the CHC adlayer on the Si-terminated (10-11) surface of hexagonal MoSi2 (1.07 nm² of surface per periodic cell) was studied in rev-vdW-DF2, where its work function at a coverage of 0.9 per nm² equals 4.96 eV, its Bader net charge per adsorbed species (mean) at 0.9/nm² equals -2.31 e, its work function at a coverage of 1.9 per nm² equals 4.89 eV, its Bader net charge per adsorbed species (mean) at 1.9/nm² equals -2.33 e, its work function at a coverage of 2.8 per nm² equals 4.66 eV and its Bader net charge per adsorbed species (mean) at 2.8/nm² equals -2.49 e. the reaction Ir(C2H4)2Cp(g) + Al(CH3)3(g) → IrAl(s) + CpH(g) + 2 C2H4(g) + 2/3 C2H2(g) + 5/3 CH4(g) was studied in ωB97M-V with measured sublimation enthalpies and rev-vdW-DF2's formation energy of the solid (remark: this method missed its lab check), where its ΔrH(298 K) equals -0.70 eV.